DFT results

Formula & Space group & Theory & Remark & Excess enthalpy over a mechanical mixture of Pm-3m RhAl and Pm-3m PtAl [meV/atom] \\
\hline
tetragonal RhPtAl2 & P4/mmm & r2SCAN & doubtful: the cell and its end members may not have kept one structure & -6.781 \\